At the optB88-vdW//rev-vdW-DF2 level, AlI(ads) on NiAl(100) with Al termination (remark: the same calculation in rev-vdW-DF2 missed its lab check on binding energies) shows a ΔG of adsorption at 200 °C and a pressure of 10 Pa, harmonic adsorbate model of -1.50 eV, a ΔG of adsorption at 300 °C and a pressure of 10 Pa, harmonic adsorbate model of -1.25 eV and a ΔG of adsorption at 400 °C and a pressure of 10 Pa, harmonic adsorbate model of -1.01 eV.
At the optB88-vdW//rev-vdW-DF2 level, HN(CH3)2 adsorbed on Al/Cu-terminated θ-CuAl2(101) (remark: the same calculation in rev-vdW-DF2 missed its lab check on binding energies) shows a ΔG of adsorption at 200 °C and a pressure of 10 Pa, harmonic adsorbate model of 0.10 eV, a ΔG of adsorption at 300 °C and a pressure of 10 Pa, harmonic adsorbate model of 0.35 eV and a ΔG of adsorption at 400 °C and a pressure of 10 Pa, harmonic adsorbate model of 0.59 eV.
According to RPBE//rev-vdW-DF2, CpH adsorbed on Rh(100) (remark: the same calculation in rev-vdW-DF2 missed its lab check on binding energies) has a ΔG of adsorption at 200 °C and a pressure of 10 Pa, harmonic adsorbate model of 0.18 eV, a ΔG of adsorption at 300 °C and a pressure of 10 Pa, harmonic adsorbate model of 0.46 eV and a ΔG of adsorption at 400 °C and a pressure of 10 Pa, harmonic adsorbate model of 0.74 eV.
At the r2SCAN+rVV10//rev-vdW-DF2 level, MeCpH adsorbed on Si-terminated HfSi(210) (axes b < c < a) (MeCpH: 1-methylcyclopentadiene) (remark: the same calculation in rev-vdW-DF2 missed its lab check on binding energies) shows a ΔG of adsorption at 200 °C and a pressure of 10 Pa, harmonic adsorbate model of 0.06 eV, a ΔG of adsorption at 300 °C and a pressure of 10 Pa, harmonic adsorbate model of 0.35 eV and a ΔG of adsorption at 400 °C and a pressure of 10 Pa, harmonic adsorbate model of 0.63 eV.